Simulation summary

[r²SCAN] scandium zinc nitride (Sc3Zn3N) (space group Fd-3m), (1 0 0) face: surface energy = 1.8 J/m^2
[r²SCAN] barium zinc arsenide (BaZn2As2) (space group P-3m1), (20-21) face: surface energy = 0.5 J/m^2